Computed values

According to PBE, BaAg2ZrTe4 (Cmm2) (+1% uniaxial strain along [100]) has a maximum distance from Zr to its first-shell neighbors of 2.770 Å and an average transverse strain of -0.380 %.

At the PBE level, GeSiO<sub>4</sub> (Cmmm) (uniaxially strained by +3% along [010], zero transverse strain) shows a minimum optical phonon frequency ω<sub>min</sub> at the Γ point (imaginary modes negative) of 185.2 cm^-1 and a mean clamped-ion dielectric constant of 4.043.

At the RPBE level, BaPtSi<sub>3</sub> (I4mm) (uniaxially strained by -1.5% along [001]) shows a DOS near E<sub>F</sub> (about ±0.2 eV) of 0.363 states/eV per atom, an energy relative to the unstrained structure of 1.614 meV atom⁻¹ and a uniaxial stress (tension positive) of -1.656 GPa.

According to PET-OMat-S+D3(BJ) (machine-learned potential), Ga<sub>2</sub>TeSe (R3m) has a volume per atom of 27.1 Å3/atom.

At the PBEsol level, WAs<sub>2</sub> (P6<sub>3</sub>/mmc) (remark: doubtful) shows a modulus of rigidity (Hill average) of 49.05 GPa, a Young's modulus (Voigt–Reuss–Hill average) of 128.8 GPa, an elastic tensor component C<sub>11</sub> of 146.5 GPa, an elastic tensor component C<sub>12</sub> of 76.75 GPa, an elastic tensor component C<sub>13</sub> of 85.89 GPa and an elastic tensor component C<sub>33</sub> of 301.3 GPa.

At the PBEsol level, a sheet of W2SSe3 (+1.6% uniaxial strain in its plane, at right angles to a shortest lattice vector) shows a m<sub>h</sub>* (harmonic average over directions) of 0.432 m₀, an energy relative to the unstrained structure of 2.885 meV atom⁻¹ and a uniaxial stress (tension positive) of 1.988 N/m.

At the mBJ level, LuYTa<sub>2</sub>O<sub>8</sub> (P2) shows an effective mass of electrons of 2.84 m₀.

At the PBE level, BaHg (Pm-3m) (+2% biaxial (001) strain at constant perpendicular cell length) shows an average nearest-neighbor distance ⟨d<sub>NN</sub>⟩ of 3.696 Å, a shortest bond length from Hg to its first coordination sphere of 3.696 Å and a maximum distance from Hg to its first-shell neighbors of 3.696 Å.

At the PET-MAD-S 1.6 (machine-learned potential) level, NaLaSeTe (R3m) shows an elastic tensor component C<sub>44</sub> of 17.80 GPa, a Poisson's ratio (Voigt–Reuss–Hill average) of 0.238, a longitudinal wave velocity of the polycrystalline aggregate of 3.456 km s⁻¹, a polycrystalline shear wave velocity of 2.026 km s⁻¹ and a Debye temperature from elastic constants of 212.3 K.

According to HSE06, LaPbAlTiO<sub>6</sub> (P4<sub>2</sub>/mmc) ((001) plane strained biaxially by -3%) has a calculated energy gap of 3.24 eV.

In experiments on PbSe (rocksalt, Fm-3m) at ambient pressure, the smallest direct gap is 0.29 eV (300 K, direct). At the GW (G₀W₀@PBE) level, rock salt PbSe (Fm-3m) (4 GPa) shows a calculated minimum vertical band gap of 0.487 eV.

At the LDA level, YBiTe3 (R3m) (+1.6% biaxial strain in the (0001) plane) shows a volume per atom of 32.5 Å3/atom.

When unstrained Ga0.5In0.5P (CuPt-ordered, R3m) is measured, the band gap is 1.85 eV (298 K, ordered alloy, smallest gap observed). According to HSE06@PBE, CuPt-type InGaP<sub>2</sub> (uniaxially strained by +1% along [0001]) has a calculated energy gap of 1.42 eV.

Experimentally, unstrained Th3Al2 (tetragonal, P4/mbm) has a density of 9.02 g/cm³ (powder, X-ray density). Experimentally, unstrained Th3Al2 (tetragonal, P4/mbm) has a = 8.134, c = 4.221 Å. At the r2SCAN level, Th<sub>3</sub>Al<sub>2</sub> (P4/mbm) ((001) plane strained biaxially by +3%) shows a lattice parameter a of 8.853 Å, a cell length c of 3.620 Å, a ρ of 8.779 g/cm^3, an average nearest-neighbor distance ⟨d<sub>NN</sub>⟩ of 3.092 Å, a shortest bond length from Th to its first coordination sphere of 3.152 Å and an out-of-plane strain ε<sub>⊥</sub> for the (001) orientation of -2.951 %.

According to MACE-MPA-0 (machine-learned potential), Ga<sub>2</sub>AlAs<sub>3</sub> (Cm) has a volume per atom of 23.6 Å3/atom.

According to PBEsol, SnSiGe2 (R3m) (+2% biaxial strain in the (10-10) plane) has a DOS near E<sub>F</sub> (about ±0.2 eV) of 0.068 states/eV per atom, an energy relative to the unstrained structure of 7.546 meV atom⁻¹ and an average in-plane stress (tensile positive) of 2.421 GPa.